[LDA] AlN with dual cation substitution by Zn (16.7%) and Zr (16.7%) in the layered-hexagonal (h-BN-type) phase, layers held planar, wz (0001) in-plane lattice, ε_∥ = -2%, 1 SQS, Al32Zn8Zr8N48 (remark: not checked against measurements): energy difference from the wurtzite film, E − E_film(wurtzite) = 420.1 meV per formula unit
[GGA-PBEsol] AlN with dual cation substitution by Ca (16.7%) and Si (16.7%) in the layered-hexagonal (h-BN-type) phase, layers held planar, wz (0001) in-plane lattice, ε_∥ = +2%, 1 SQS, Al32Ca8Si8N48 (remark: not checked against measurements): energy difference from the wurtzite film, E − E_film(wurtzite) = 319.3 meV per formula unit